Calculated properties

rutile germanium dioxide in No. 136; HSE06; smallest vertical energy difference, up to 5 eV, between the electron band and the next band near the conduction band edge in HSE06 4.18 eV
In3GaN4 in No. 121; HSE06; smallest vertical energy difference, up to 5 eV, between the electron band and the next band near the conduction band edge in HSE06 2.98 eV
CdIn3GeN5 in No. 20, carriers: electrons; HSE06; smallest vertical energy difference, up to 5 eV, between the electron band and the next band near the conduction band edge in HSE06 2.49 eV
Hg4InGa7O16 in No. 12; HSE06; smallest vertical energy difference, up to 5 eV, between the electron band and the next band near the conduction band edge in HSE06 2.33 eV
Cd6OS5 in No. 115; HSE06; smallest vertical energy difference, up to 5 eV, between the electron band and the next band near the conduction band edge in HSE06 1.43 eV
InAlN2 in Pna21; HSE06; smallest vertical energy difference, up to 5 eV, between the electron band and the next band near the conduction band edge in HSE06 2.62 eV